RbCsCl2 (space group P4/mmm) was studied in DFT-LDA (remark: doubtful: it includes the strain energy of another functional's geometry), where its enthalpy of mixing ΔH_mix from the Fm-3m end members CsCl and RbCl equals 14.20 meV/atom.